Computed values

YZn₃N₃ in P6₃/mmc, #194
functional: HSE06 + spin-orbit coupling
900 K conductivity-to-relaxation-time ratio (undoped): 5.7e-05 ×10¹⁸ per Ω m s

Zr₃FeRh₂ in P4/mmm, #123
functional: r2SCAN + spin-orbit coupling
iron orbital moment m_orb for S ∥ a: 0.033 Bohr magnetons

orthorhombic BaCu₂S₂
functional: r2SCAN + spin-orbit coupling
undoped electrical conductivity over relaxation time along the a axis at 600 K: 9e-06 ×10¹⁸ per Ω m s
undoped conductivity σ along lattice vector b divided by scattering time τ at 600 K: 4.3e-05 ×10¹⁸ per Ω m s
intrinsic c-axis conductivity normalised by the relaxation time τ at 600 K: 7.1e-06 ×10¹⁸ per Ω m s

GaAl₂Te₃ in C2/m, #12
functional: HSE06 + spin-orbit coupling
intrinsic thermopower along the most conductive direction at 900 K: -55 μV/K
900 K undoped thermopower along the axis of third-highest σ: -124 μV/K

CaZrV2O8 in I-4m2, Mo on V's site, site 2b at 0 0 0.5, in the growth that favours it most
functional: r2SCAN with HSE06 band edges
remark: further charges may be stable
defect formation energy with E_F halfway between the VBM and CBM: -0.18 eV

aluminum tetraoxycarbide (Al₄CO₄) in Cmc2₁, #36, substitutional vanadium impurity at the aluminum site, at (0, 0.4, 0.08), Wyckoff 4a
functional: r2SCAN with HSE06 band edges
zero-phonon transition energy for hole capture by the q = 0 defect: 2.60 eV
reorganisation energy λ for hole capture by a centre of charge 0: 0.85 eV
avg. phonon energy (h⁺ capture at q = 0): 92 meV
lower bound on the Huang–Rhys factor S for hole capture in charge state 0: 9.2
classical barrier for nonradiative hole capture in charge state 0: 0.91 eV
peak photon energy emitted if hole capture by the 0 charge state is radiative: 1.75 eV

Sr₂Bi₂O₇ in Imma, #74, substitutional chlorine impurity at the oxygen site, 8h site at (0, 0.09, 0.27), in equilibrium with the host's decomposition products
functional: r2SCAN with HSE06 band edges
remark: further charges may be stable
defect formation energy with E_F halfway between the VBM and CBM: 1.02 eV

Pb₂Se₅ in P1, #1
functional: r2SCAN+rVV10
root mean square displacement (RMSD) of Pb along the crystallographic a axis at 298 K: 0.164 Å
root-mean-square displacement of lead atoms along b at 298 K: 0.137 Å
rms displacement of Pb along c at 298 K: 0.136 Å
root mean square displacement (RMSD) of Se along the crystallographic a axis at 298 K: 0.117 Å
root-mean-square displacement of selenium atoms along b at 298 K: 0.132 Å
rms displacement of Se along c at 298 K: 0.132 Å

BaSi₆ON₈ in Imm2, #44
functional: r2SCAN
remark: signs depend on the cell's orientation
SHG coefficient d31: -0.47 pm/V

CrMnInC in P3̄m1, #164
functional: r2SCAN + spin-orbit coupling
m_orb(Cr) for M ∥ c: -0.013 Bohr magnetons
m_orb(Mn) for M ∥ c: 0.022 Bohr magnetons
chromium orbital moment m_orb for S ∥ a: -0.015 Bohr magnetons
manganese orbital moment m_orb for S ∥ a: 0.024 Bohr magnetons

Ni₂Pt in Pnma, #62
functional: r2SCAN
electric field gradient V_zz at Pt: -4.36 ×10²¹ V/m²
η of the EFG at Pt: 0.65

fluoborite (Mg₃(BO₃)F₃), oxygen on the fluorine site, at the chemical potential limit most favorable to the defect
functional: r2SCAN with HSE06 band edges
ΔE_f(q = 0) with the Fermi energy at the VBM: 1.66 eV
ΔE_f(q = -1) with the Fermi energy at the VBM: 5.04 eV

Sr₆IrAu in C2/m, #12, Ir-193 Moessbauer spectrometry
functional: r2SCAN+rVV10
iridium quadrupole splitting Δ: -0.20 mm/s
electric field gradient V_zz at Ir: -1.15 ×10²¹ V/m²
η of the EFG at Ir: 0.82

SrCu₂O₂ in I4₁/amd, #141
functional: GW (G0W0 from r2SCAN)
computed band gap E_g: 3.25 eV
expt.: band gap = 3.3 eV (298 K)

Y₂Co₂Sn in Cmmm, #65
functional: r2SCAN + spin-orbit coupling
magneto-crystalline anisotropy energy density K_MCA: 0.66 MJ/m³
magneto-crystalline anisotropy energy E_MCA: 0.21 meV per magnetic atom

TiMnIrGa in I4̄m2, #119
functional: r2SCAN
absolute value of eQV_zz/h at the manganese nucleus: 6.09 MHz
highest-frequency Mn NQR line: 1.83 MHz
electric field gradient V_zz at Ir: -1.43 ×10²¹ V/m²
η of the EFG at Ir: 0.00
absolute value of eQV_zz/h at the iridium nucleus: 28.1 MHz
highest-frequency Ir NQR line: 14.1 MHz